Calculated properties

GaAl3Sb4 (space group Pmm2), As substituting for Sb (next to 3 Al and 1 Ga), 1 in 16 / rev-vdW-DF2 (remark: doubtful: it includes the strain energy of another functional's geometry) / substitution energy E_sub -0.4 eV
CaAgF4(110) surface (space group I41/a), 8.1 Å film / DFT (r2SCAN) (remark: doubtful: the cells may differ in a second way, such as a distortion that only some of them made, so their differences needn't come from the stated change) / γ_surf 0.4 J/m²
CsGdZnTe3 (space group Cmcm) / PBE0 / theoretical maximum bandgap in the neighbourhood of the Fermi energy 2.608 eV / theoretical E_gap (HOMO-LUMO) 2.608 eV / largest atomic spin magnetic moment 7.064 μ_B [measured: band gap 2.12 eV (orthorhombic, approximate)]
LaAuZnAs2 (space group P3m1), substitutional Ga on the Zn site (GaZn), 1 in 9 / DFT (r2SCAN) / unit-cell edge length a 4.360 Å / c lattice constant 6.955 Å / average distance from the impurity site to the 4 nearest atoms 2.617 Å / per-atom volume change ΔV/V0 0.381 %
Na2AgAsS4 (space group I-4) / DFT (r2SCAN) / enthalpy of formation -0.7 eV atom⁻¹
Ta3In (space group P4/mmm) / SG4 / cell volume per atom 18 Å³ per atom
MgFe6Ge4 (space group R-3m), (10-11) surface, 12.6 Å film / DFT (r2SCAN) (remark: doubtful) / γ_surf 1.4 J/m²
CaZn2GaSi (space group I-4m2), substitutional Pb on the Ga site (PbGa), 1 in 5 / DFT (PBEsol) (remark: doubtful) / substitution energy E_sub 1.1 eV
ZrTa2SiC4(11-20) surface (space group P3m1), 6.7 Å film / HISS+SOC / theoretical lowest direct band-gap energy E_dir 0.982 eV
Hf3ZrO (space group P1), neutral Zr vacancy (13-fold site), 30-atom cell, from the pure elements / DFT (r2SCAN) / formation energy E_f 3.0 eV
Cu2TeS (space group P21) / DFT (PBEsol) / cell volume per atom 20 Å³ per atom
IrPdSi2(010) surface (space group Pmc21), 12.1 Å film / hybrid DFT (HSE06) (remark: doubtful) / WF 4.3 eV
Cu2ZnSiSSe3 (space group P1), neutral Cu-on-Se antisite defect (CuSe) (site 2 of 2), 40-atom cell, from the pure elements / r2SCAN-L (remark: doubtful: it includes the strain energy of another functional's geometry) / formation energy E_f 3.0 eV
MgBrAt (space group C2/m), sheet, 2 layers / rVV10 / CBM effective mass 0.22 m_0
Au2CuSn4(001) surface (space group C2/m), 17.6 Å film / DFT (r2SCAN) / near-Fermi-level density of states (DOS, window half-width ≈ 0.2 eV) 0.372 states/eV per atom
LiNbO3-type ZnGeO3, substitutional Rh on the Ge site (RhGe), 25% Rh / DD-PBE0 / theoretical maximum bandgap in the neighbourhood of the Fermi energy 1.744 eV / theoretical E_gap (HOMO-LUMO) 1.660 eV / net μ_spin per cell 1 μ_B / largest atomic spin magnetic moment 0.628 μ_B
Ag6Sn5 (space group C2/m), neutral Ag vacancy (12-fold site), 33-atom cell / DFT (r2SCAN) / near-Fermi-level density of states (DOS, window half-width ≈ 0.4 eV) 0.348 states/eV per atom
Sc4CP2(010) surface (space group Pbam), 5.2 Å film / DFT (PBEsol) / WF 3.1 eV
beta-MoGe2 (space group I4/mmm) / AM05 / near-Fermi-level density of states (DOS, window half-width ≈ 0.4 eV) 0.248 states/eV per atom
MgCd2Hg2S5 (space group Imm2) / DFT (r2SCAN) / CBM effective mass 0.14 m_0
WMo2S6 (space group Cm), sheet, 1 layer / HSE12+SOC / CBM effective mass 0.33 m_0
Ru3Ga (space group P63/mmc) / DFT (r2SCAN) / enthalpy of formation 0.1 eV atom⁻¹
AgSnBi (space group F-43m) / DFT (PBEsol) / near-Fermi-level density of states (DOS, window half-width ≈ 0.4 eV) 0.382 states/eV per atom
CaSnO3 (space group R-3), P substituting for O, 1 in 24 / r2SCAN+D3(BJ) / net μ_spin per cell 1 μ_B / largest atomic spin magnetic moment 0.492 μ_B
Ag9Cu(110) surface (space group P4/m), 4.5 Å film / HISS / theoretical band gap 0.0 eV
2H-CuAlO2, substitutional Te on the Cu site (TeCu), 1 in 8 / hybrid DFT (HSE06) (remark: doubtful: it includes the strain energy of another functional's geometry) / substitution energy E_sub 1.2 eV
Ba3Er2O5Cl2 (space group I4/mmm) / LDA+U / largest atomic spin magnetic moment 2.939 μ_B
IrAgBi2O8 (space group P2/m), neutral O vacancy (VO) (site 2 of 3), 24-atom cell / DFT (PBEsol) / near-Fermi-level density of states (DOS, window half-width ≈ 0.4 eV) 0.476 states/eV per atom
Ba2Ca2Cd2AsPBi2 (space group Cm) / hybrid DFT (HSE06) / energy relative to the composition-weighted average of BaCaCdAsBi and BaCaCdPBi in their Cmc21 forms 0.839 meV/atom
K2Ag2TiSe4 (space group C222), neutral Se-on-Ag antisite defect (SeAg) (site 2 of 2), 36-atom cell / DFT (r2SCAN) / net μ_spin per cell 1 μ_B / largest atomic spin magnetic moment 0.186 μ_B
MnFe5Ni (space group R3m) / r2SCAN+rVV10 / near-Fermi-level density of states (DOS, window half-width ≈ 0.4 eV) 0.804 states/eV per atom / spin polarisation of the electronic states near the Fermi level -59.32 % / largest atomic spin magnetic moment 3.312 μ_B
GaAl5P6 (space group R3), substitutional Pb on the Al site (PbAl) (site 2 of 3), 1 in 20 / r2SCAN+rVV10 (remark: doubtful: the moment doesn't fit the electron count, so bands are partly filled on this k-mesh) / net μ_spin per cell 0.775 μ_B / largest atomic spin magnetic moment 0.082 μ_B